Calculated properties

With PBEsol+DMFT, we obtain for Hf2MoC2N (Imm2) a calculated bandgap energy of 0.00 eV.

With HISS, we obtain for iridium tin telluride (IrSnTe4) (P2/m) (P2/m ordering, 67% unlike pairs) a calculated bandgap energy of 0.00 eV.

With r²SCAN+SOC, we obtain for Y3IrAl3SnGe (P-6) a calculated bandgap energy of 0.00 eV.

Calculations on sodium chromium selenide (NaCrSe2) (P-3m1) with DSH yield a calculated bandgap energy of 1.86 eV.